SCAN+rVV10 predicts that a substitutional P impurity at the As site (5-fold site) in ZrHfGe2As2 (P4mm, #99) (on 1 of 8 sublattice sites) has a substitutional energy of -0.13 eV.

r2SCAN+D3(BJ) gives Se substituting for S in MgZn3STe3 (Amm2) (1 in 4) a substitutional energy of 0.03 eV.